DFT results

With PBEsol, we obtain for monoclinic Ga₃In₃N₄Sb₂ (space group Cm) ((100) plane strained biaxially by -1.5%) a mean biaxial stress (tension positive) of -2.174 GPa.